DFT results

Sb4Se5S, sheet, +0.8% uniaxial strain in its plane, at right angles to a shortest lattice vector; PBE0@PBE; ionization potential: 6.33 eV
Sc<sub>5</sub>In<sub>2</sub>N<sub>7</sub> [#12], (001) plane strained biaxially by -2.25%; r2SCAN; longest distance from N to its first shell of neighbours: 2.328 Å; strain normal to the (001) plane: 1.299 %